Compound, Symmetry, Theory, Result
Co₂N, "Pbcn, #60", hybrid DFT (HSE06), calculated minimum vertical gap between the valence and conduction bands 0.42 eV
Li₆Mn₂O₅F₂, "P1, #1", r²SCAN+U, calculated minimum vertical gap between the valence and conduction bands 1.94 eV
Sr₄FeOsO₈, "Cmmm, #65", hybrid DFT (HSE06), calculated minimum vertical gap between the valence and conduction bands 2.39 eV
C₃H₄CdIN₃S, "P2₁/c, #14", hybrid DFT (HSE06), calculated minimum vertical gap between the valence and conduction bands 4.67 eV; calculated band gap including spin-orbit coupling 4.61 eV; calculated direct band gap with SOC 4.61 eV